At the DFT (PBEsol) level, Mn₃Sb (Cmcm) (remark: doubtful: it relaxed to a cell whose proportions differ from the given one's by over 8%) shows a computed band gap of 0.0 eV.
According to HSEsol, AuSeO3 (P21/m) has a computed band gap of 0.0 eV.